First-principles data

Ga2B2N3As (space group Pmm2, orthorhombic) | HSE06@PBE | computed band gap 2.12 eV
Li2BiNbO6 (space group R3), +2% biaxial strain in the (10-10) plane | WC | computed band gap 1.18 eV
ordered Ga0.5Al0.5Sb (space group P-4m2, tetragonal) | DFT (PBE) | computed band gap 0.34 eV
InGaSSe (space group P-6m2), +1% biaxial strain in the (0001) plane | HSE06@PBE | computed band gap 1.08 eV